According to LAK on r²SCAN geometries, an O atom (bonded to 1 In and 2 Zn; 3.63 Å from the defect) at interstitial H (charge +1; as a hydroxyl; nearest metals In at 2.6 Å, Zn at 2.7 Å, In at 2.8 Å, Ga at 3.0 Å and In at 3.1 Å) in underdense amorphous InGaZnO$_{4}$ of density 5.53 g/cm³ (remark: such values missed their lab check; a learned potential made the glass; the sign means little, as η is near 1) has a quadrupole coupling C_Q of ¹⁷O of 4.73 MHz.